We ran DFT-r2SCAN on LiMg2V4B10F2 (R-3m) (spin-unpolarized) and found that its V/N is 8.6 Å3/atom. We ran r2SCAN+rVV10 on K2TaNbTe4 (P-6m2) and found that its total magnetic moment per atom is 0.00 μB/atom. When Mg17OsS18 (Pmmm) is calculated with r2SCAN+rVV10, the formation energy per atom is -1.56 eV atom⁻¹. We ran r2SCAN+rVV10 on Ag8Hg4Sn3MoTe8Se8 (C2) and found that its V/N is 29.8 Å3/atom. When BiSbO3 (Pnma) is calculated with r2SCAN+rVV10 (remark: with spin-orbit coupling), the energy relative to competing phases is 67 meV atom⁻¹. We ran DFT-r2SCAN on LiIrSi2 (Cmcm) and found that its V/N is 14.3 Å3/atom. We ran DFT-r2SCAN on Y2Zn16Al (0001) (R3m) and found that its surface energy γ is 1.15 J/m2. We ran r2SCAN+rVV10 on Sr4PaN4 (C2/m) and found that its V/N is 20.4 Å3/atom. We ran DFT-r2SCAN on Ni16Be16H (I4/mmm) (spin-unpolarized) and found that its formation energy per atom is -0.42 eV atom⁻¹. We ran DFT-r2SCAN on BaSrSn2Se3S (100) (P21) and found that its surface energy γ is 0.20 J/m2. We ran DFT-r2SCAN on NaCaGd2AlTiO8 (P-421m) (remark: the magnetic order is undecided) and found that its total magnetic moment per atom is 0.00 μB/atom. When Hf4AsN4Te (001) (P2/m) is calculated with DFT-r2SCAN, the surface energy γ is 0.79 J/m2. We ran DFT-r2SCAN on the point defect H_i in Tc9Al8Ge10 (I4mm) and found that its Eb of one added H atom is -1.09 eV, its volume change on inserting one H atom is 3.4 Å3 and its change in total magnetization of the cell upon insertion of one H atom is 0.00 Bohr magnetons. When NaZr4C2O4 (P2/m) is calculated with DFT-r2SCAN, the formation energy per atom is -2.34 eV atom⁻¹. We ran DFT-r2SCAN on K5Mo4AsO16 (P-1) and found that its total magnetic moment per atom is 0.00 μB/atom. We ran DFT-r2SCAN on Mg7MnInGa7Al8O32 (P1) and found that its calculated density is 4.68 g/cc, its energy relative to competing phases is 14 meV atom⁻¹ and its cohesive energy is 5.58 eV atom⁻¹.